With HSE06, we obtain for La2Zr2O7 in C2/m ((001) biaxial strain, ε = -3%) a longest O bond length in the first coordination shell of 2.046 angstrom and a strain component in the direction normal to (001) of 4.064 %.
Calculations on CaCu2O3 in Pmmn ((001) biaxial strain, ε = +0.5%) with r2SCAN yield a longest O bond length in the first coordination shell of 2.050 angstrom and a strain component in the direction normal to (001) of -0.580 %.
Calculations on AgNCO in Cmcm (pressure: 8 GPa) with r2SCAN+D3(BJ) yield a longest O bond length in the first coordination shell of 1.240 angstrom and a volume change of -17.07 %.
With r2SCAN, we obtain for Cu3AgNb4O12 in P1 (at 2.5 GPa) a longest O bond length in the first coordination shell of 2.231 angstrom and a volume change of -1.343 %.
With HSE06+D3, we obtain for C4H4O2 in P21 (at 1 GPa) a longest O bond length in the first coordination shell of 1.229 angstrom and a volume change of -7.343 %.
Calculations on FeC4O4 in Ibam (-1% [100] uniaxial strain) with r2SCAN+rVV10 yield a longest O bond length in the first coordination shell of 1.152 angstrom and an average transverse strain of 0.137 %.